Task: estimate the r2SCAN result for Mg3ZnC4N8 (space group R-3m).
Answer: calculated band gap 3.0 eV

Task: estimate the r2SCAN result for GeSe (space group P63/mmc).
Answer: calculated band gap 0.0 eV
In the lab, GeSe (orthorhombic, Pnma) shows a band gap of 1.1 eV (indirect).

Task: estimate the LDA result for the (001) surface of Ca3Ir2Zn3 (space group Cmcm) (7.4 Å film).
Answer: calculated band gap 0.0 eV

Task: estimate the r2SCAN+rVV10 result for a sheet of SnGeSe3 (space group P21/c) (2 layers).
Answer: calculated band gap 1.2 eV

Task: estimate the HSE06 result for GaAl4As5 (space group I-4m2).
Answer: calculated band gap 2.1 eV

Task: estimate the HISS result for the (1 1 0) SnPtGe surface (space group F-43m) (11.0-Å-thick slab).
Answer: calculated band gap 0.0 eV

Q: What does HSE12s give for the (0 1 0) BaLaCuS3 surface (space group P2_1/m) (8.1-Å-thick slab)?
A: The calculated band gap is 2.6 eV.

Q: What does r2SCAN+SOC give for HfZrTi2As2 (space group I4mm)?
A: The calculated band gap is 0.0 eV.

Task: estimate the GAM result for the (001) surface of HgSe (space group Pmmn) (19.2 Å film).
Answer: calculated band gap 0.0 eV
In experiments on bulk HgSe (F-43m), the band gap is 0.0 eV (zero-gap material).

Q: What does HSEsol give for Ge2SeTe (space group R3m)?
A: The calculated band gap is 0.5 eV.

Q: What does HSEsol give for the (0 1 0) Ag3BrI2 surface (space group Imm2) (20.2-Å-thick slab)?
A: The calculated band gap is 2.5 eV.

Task: estimate the PBEsol result for TaCu (space group P4/nmm).
Answer: calculated band gap 0.0 eV

Task: estimate the r2SCAN result for Zr3TiV8N4 (space group I4mm).
Answer: calculated band gap 0.0 eV

Q: What does optB86b-vdW give for SrAu2SnSe4 (space group I222)?
A: The calculated band gap is 0.5 eV.

Q: What does HSE06 give for the (1 1 0) RhSn4 surface (space group Ccce) (5.5-Å-thick slab)?
A: The calculated band gap is 0.0 eV.

Q: What does PBEsol give for BaEu3H4Cl4 (space group I4mm)?
A: The calculated band gap is 0.2 eV.